Simulation summary

crystal, method, remark, result
amorphous Al59Si22Zr19 oxide, r2SCAN with HSE06's shift, a learned potential made the glass, calculated E_Tauc 5.62 eV; optical constant n at 633 nm 1.727
"non-crystalline B–Si–O–N (23.4 at.% B, 15 at.% Si, 54.9 at.% O and 6.8 at.% N)", r2SCAN with HSE06's shift, a learned potential made the glass, calculated E_Tauc 6.21 eV; optical constant n at 633 nm 1.512
a-CoHfB (atomic ratio Co:Hf:B = 83:12:5), DFT (r2SCAN), a learned potential made the glass, material density 9.943 g/cm^3; average number of nearest neighbors per atom 12.2; mean bond length ⟨d⟩ 2.554 angstrom; per-atom formation energy 0.00131 eV/atom
"non-crystalline Al–Ti–O (20.2 at.% Al, 16.5 at.% Ti and 63.3 at.% O)", DFT (r2SCAN), a learned potential made the glass, DC dielectric constant 17.7
non-crystalline GeSeS (atomic ratio Ge:Se:S = 31:19:50), DFT (r2SCAN), a learned potential made the glass, DC dielectric constant 6.03
non-crystalline GeSbTeSe (atomic ratio Ge:Sb:Te:Se = 18:13:18:51), r2SCAN+rVV10, a learned potential made the glass, material density 4.802 g/cm^3; tensile modulus 17.6 GPa; average number of nearest neighbors per atom 2.52; mean bond length ⟨d⟩ 2.524 angstrom; per-atom formation energy -0.141 eV/atom
"non-crystalline Hf–Y–Al–O (24.9 at.% Hf, 7.7 at.% Y, 2.5 at.% Al and 65 at.% O)", r2SCAN with HSE06's shift, a learned potential made the glass, calculated E_Tauc 5.53 eV; optical constant n at 633 nm 2.028
"non-crystalline Al–Hf–O–N (19.3 at.% Al, 19.3 at.% Hf, 49.1 at.% O and 12.3 at.% N)", r2SCAN+rVV10, a learned potential made the glass, material density 6.874 g/cm^3; tensile modulus 156 GPa; average cation coordination number 5.25; mean bond length ⟨d⟩ 1.992 angstrom; per-atom formation energy -3.04 eV/atom
"non-crystalline In–Ga–Sn–Al–O (14.8 at.% In, 9.9 at.% Ga, 9.9 at.% Sn, 3.4 at.% Al and 62 at.% O)", DFT (r2SCAN), a learned potential made the glass, DC dielectric constant 14.1
"non-crystalline Si–Y–Sr–O (26.9 at.% Si, 4.6 at.% Y, 3.9 at.% Sr and 64.6 at.% O)", r2SCAN+rVV10, a learned potential made the glass, material density 2.932 g/cm^3; tensile modulus 69.3 GPa; average cation coordination number 4.56; mean bond length ⟨d⟩ 1.897 angstrom; per-atom formation energy -3.13 eV/atom
"non-crystalline Mg–Si–Sc–O (22.4 at.% Mg, 15.3 at.% Si, 3.7 at.% Sc and 58.6 at.% O)", DFT (r2SCAN), a learned potential made the glass, calculated bandgap with tail states 4.34 eV
"non-crystalline Hf–Si–Ti–O (19.3 at.% Hf, 9.7 at.% Si, 4.3 at.% Ti and 66.7 at.% O)", r2SCAN with HSE06's shift, a learned potential made the glass, calculated E_Tauc 4.39 eV; optical constant n at 633 nm 1.933
"non-crystalline Si–B–O (21.7 at.% Si, 13.9 at.% B and 64.3 at.% O)", r2SCAN with HSE06's shift, a learned potential made the glass, calculated E_Tauc 8.44 eV; optical constant n at 633 nm 1.474
"non-crystalline Al–Si–O (19 at.% Al, 17.5 at.% Si and 63.5 at.% O)", hybrid DFT (HSE06), a learned potential made the glass, calculated bandgap with tail states 5.63 eV
amorphous La56Sr19Zr17Ti8 oxide, r2SCAN with HSE06's shift, a learned potential made the glass, calculated E_Tauc 4.78 eV; optical constant n at 633 nm 2.055
"non-crystalline Ta–Y–Si–O (18.9 at.% Ta, 11.2 at.% Y, 1.9 at.% Si and 67.9 at.% O)", r2SCAN+rVV10, a learned potential made the glass, material density 6.886 g/cm^3; tensile modulus 102 GPa; average cation coordination number 6.14; mean bond length ⟨d⟩ 2.103 angstrom; per-atom formation energy -3.32 eV/atom
non-crystalline GeSbTeSe (atomic ratio Ge:Sb:Te:Se = 13:9:71:7), r2SCAN+rVV10, a learned potential made the glass, material density 5.481 g/cm^3; tensile modulus 19.1 GPa; average number of nearest neighbors per atom 2.46; mean bond length ⟨d⟩ 2.730 angstrom; per-atom formation energy 0.0393 eV/atom
non-crystalline GeSiTeSe (atomic ratio Ge:Si:Te:Se = 25:8:14:53), r2SCAN+rVV10, a learned potential made the glass, material density 4.290 g/cm^3; tensile modulus 18.7 GPa; average number of nearest neighbors per atom 2.66; per-atom formation energy -0.201 eV/atom
amorphous Hf65Pb25Si10 oxide, DFT (r2SCAN), a learned potential made the glass, DC dielectric constant 18.3
"non-crystalline Si–Ti–O–N (35 at.% Si, 2.2 at.% Ti, 39.6 at.% O and 23.2 at.% N)", a learned potential, -, mass density ρm 2.647 g/cm^3; number density n 77.87 atoms/nm³; average cation coordination number 4.031
"non-crystalline Ta–Si–Al–O (17 at.% Ta, 11.7 at.% Si, 2.2 at.% Al and 69.1 at.% O)", r2SCAN with HSE06's shift, a learned potential made the glass, calculated E_Tauc 5.05 eV; optical constant n at 633 nm 1.808
"non-crystalline Hf–Y–O (30.2 at.% Hf, 3.7 at.% Y and 66 at.% O)", DFT (r2SCAN), a learned potential made the glass, DC dielectric constant 20.2
a-FeHfP (atomic ratio Fe:Hf:P = 75:8:17), DFT (r2SCAN), a learned potential made the glass, material density 8.102 g/cm^3; average number of nearest neighbors per atom 12.3; mean bond length ⟨d⟩ 2.609 angstrom; per-atom formation energy -0.163 eV/atom
"non-crystalline Si–Zr–Y–O–N (28.4 at.% Si, 9.6 at.% Zr, 2 at.% Y, 22.2 at.% O and 37.8 at.% N)", r2SCAN+rVV10, a learned potential made the glass, material density 3.674 g/cm^3; tensile modulus 158 GPa; average cation coordination number 4.54; mean bond length ⟨d⟩ 1.900 angstrom; per-atom formation energy -1.90 eV/atom